Simulation summary

| Formula | Symmetry | System | Method | Remark | Result |
|---|---|---|---|---|---|
| Ag6CaY2 | P6/mmm, hexagonal | point defect Y_Ag[0], vs. pure elements, 27 atoms/cell | PBEsol | - | defect formation energy 0.92 eV |
| InSSbSe2 | - | point defect Se_In[0] in a sheet, simulation box of 35 atoms | HSE12 | - | calculated maximum gap around the Fermi energy 1.135 eV; calculated gap between the highest occupied and lowest unoccupied levels 1.135 eV; total spin moment ms of the cell 1 Bohr magnetons; maximum site-projected spin moment 0.183 Bohr magnetons |
| Au2CaIn | Fm-3m, cubic | point defect Ca_Au[0], vs. pure elements, 32 atoms/cell | AM05 | doubtful: it includes the strain energy of another functional's geometry | defect formation energy 0.32 eV |
| Hf5Rh4Cu | P4/mmm | (110) surface, 4.6 Å film | optB88-vdW | - | WF 4.26 eV |
| CuF2O2Sr2 | Fmmm, orthorhombic | - | HSE06 | - | calculated bandgap 0.00 eV |
| FePt2Au | P4/mmm | (110) surface, 5.9 Å film | PBEsol | - | surface energy per unit area 2.05 J/m2 |
| Ga3RuTb | Pm-3m, cubic | point defect O_i[0], vs. pure elements, 30 atoms/cell | MACE-MPA-0 (machine-learned potential) | - | defect formation energy -2.83 eV |
| MgRh2BiO6 | R3 | F substituting for O (3-fold site), 1 in 24 | r2SCAN | - | cell parameter a 5.417 Å; cell parameter along the c axis 13.60 Å; mean distance between the dopant and its 3 nearest neighbours 2.141 Å; relative change in volume per atom 0.898 % |
| CaCoO6Te | P312, trigonal | point defect V_O[0], simulation box of 27 atoms | r2SCAN | doubtful | DOS within ~0.4 eV of EF 0.277 states/eV per atom; maximum site-projected spin moment 1.712 Bohr magnetons |
| Li3Nb4O12Sr | Im-3, cubic | point defect V_O[0], vs. pure elements, 40 atoms/cell | PBEsol | - | defect formation energy 6.17 eV |
| RuAl3 | P42/mnm | In substituting for Al (9-fold site), 1 in 24 | MS2 | doubtful: it includes the strain energy of another functional's geometry | substitutional energy 0.65 eV |
| GdPd2Si | Pnma, orthorhombic | (100)-oriented surface, film thickness 3.7 Å | r2SCAN | - | surface energy per unit area 1.56 J/m2 |
| Ti6Al2O | - | (0001) film, about 9 Å thick (on the ordered crystal's own axes), with Hf for the outermost Ti | r2SCAN | - | DOS within ~0.2 eV of EF 1.000 states/eV per atom |
| Au2MnZn | Fm-3m, cubic | - | MACE-MPA-0 (machine-learned potential) | - | volume per atom 16.4 Å³/atom |
| Br4Cl2MnTl2 | I4/mmm, tetragonal | (101)-oriented surface, film thickness 11.4 Å | HSE06 | - | ionization energy 7.28 eV |
| MnSbTi | P6_3/mmc, hexagonal | (11-20)-oriented surface, film thickness 4.5 Å | PBEsol | doubtful | net spin moment 0.74 μB per atom |